BaC2N2S2 [C2/c] was studied in WC (remark: doubtful: it includes the strain energy of another functional's geometry), where its formation energy from the elements equals -0.5 eV/atom.